- C-type yttrium oxide, Al-vacancy pair (Al(Y)–V(O)), charge +1, spin 1/2, on the Y site with 6 O at a mean 2.28 Å, about C1 symmetry, nucleus: Y with 5 O at 2.20 to 2.34 Å, 4.1 Å from the atom with the most spin: r2SCAN on HSE06 geometries (remark: hardly checked against measurements for such a metal; the orbital term is left out, and may be large; the isotropic part lacks core polarization) A_iso(⁸⁹Y) -76.1 MHz, ⁸⁹Y uniaxial hyperfine constant (A∥ − a_iso)/2 -5.63 MHz